First-principles data

Task: estimate the PET-OMAD-S+D3(BJ) (machine-learned potential) result for Ba2PdTe in Imma.
Answer: elastic Debye temperature θD 160.6 K

Task: estimate the r2SCAN result for SrCa3Ag8Al8 in I4mm (remark: doubtful: the k-mesh, or the interpolation on it, may be too coarse).
Answer: cell parameter a 6.172 Å and unit cell dimension c 22.04 Å

Task: estimate the r2SCAN result for AuAg3 in C2/m.
Answer: density of states within about 0.4 eV of the Fermi energy 0.257 states/eV per atom

Task: estimate the PBEsol result for a neutral Al vacancy (site 3 of 3) in ScAl2N3 in P-6m2 (48-atom cell, from the pure elements).
Answer: formation energy 7.55 eV